DFT results

At the rVV10 level, an atomically thin sheet of Sb2Se3 (P21/c) (2 layers thick) shows a mean electron mass of 0.34 m_e.

According to r²SCAN, a molybdenum atom occupying a titanium lattice site in Cu3Au-type Ir3Ti (1 in every 8 substituted) has a lattice constant a of 3.852 Å, a mean distance from the doped site to its 12 nearest neighbours of 2.711 Å and a change in volume per atom of 0.110 %.

At the r²SCAN level, S substituting for O (site 1 of 4) in La3GaO6 (Cmc21) (1 in 24) shows a calculated widest gap near the Fermi level of 4.203 eV and a calculated gap between filled and empty levels of 4.203 eV.

According to r²SCAN, Pd8Pt2Sn (C2/m) has a lattice constant a of 14.23 Å, a lattice constant b of 3.961 Å, a lattice constant c of 6.178 Å, a density of 13.40 g/cm³, a mean distance to the nearest neighbour of 2.765 Å and a β of the conventional cell of 104.6 °.